First-principles data

BeGa2Se4 in I-42m was studied in r2SCAN, where its high-frequency dielectric constant ε∞ (r2SCAN) equals 6.76.